Simulation summary

| crystal | symmetry | case | method | remark | result |
|---|---|---|---|---|---|
| Rh$_9$TaZr$_2$ | #164 | - | PBEsol | - | average volume per atom 14.7 Å3/atom |
| InZnY$_2$ | #38 | - | PET-MAD-S 1.6 (machine-learned potential) | without LO-TO splitting | top zone-centre optical mode 179 1/cm |
| Fr$_2$AsOClF$_4$ | #107 | - | optB86b-vdW | doubtful: it includes the strain energy of another functional's geometry | mixing enthalpy with respect to I4mm Fr$_2$AsOF$_5$ and I4mm Fr$_2$AsOCl$_5$ 28.77 meV/atom |
| FeSi-type RuSi | - | +1.5% uniaxial strain along [001] | CHGNet 0.3.0 (machine-learned potential) | without LO-TO splitting | top zone-centre optical mode 190 1/cm |
| Ga$_2$MgTe$_4$ | #82 | - | PBEsol | - | electron band mass 0.34 mₑ |
| GaPdNb$_6$ | #200 | - | PET-OMat-S (machine-learned potential) | - | G$_{VRH}$ 49.89 GPa; E$_{Hill}$ 135.2 GPa; C$_{11}$ 263.0 GPa; C$_{12}$ 100.9 GPa; C$_{44}$ 35.65 GPa; Poisson's ratio from the Hill-averaged bulk and shear moduli 0.355 |
| SrPb3O4 | I4mm | - | PBEsol | doubtful: it relaxed to a cell whose proportions differ from the given one's by over 8% | computed band-gap energy 1.89 eV |
| Ca3WO6 | P21/c | +2.4% biaxial strain in the (100) plane | PET-OMat-S (machine-learned potential) | - | strain energy per atom 10.39 meV/atom; average in-plane normal stress (+ tensile, − compressive) 5.053 GPa |
| Nb$_5$Ta$_2$ | #139 | - | optB88-vdW | - | N(E) within ~0.2 eV of E$_F$ 1.517 states/eV per atom |
| Bi$_3$SbSe$_6$ | #160 | - | PET-OMAD-S+D3(BJ) (machine-learned potential) | - | K$_0$ 48 GPa |
| In$_2$ZnSc | #123 | - | PBEsol | - | elastic Debye temperature θ$_D$ 315.2 K |
| BTe | #42 | - | HSE06+D3 | - | computed band-gap energy 2.00 eV |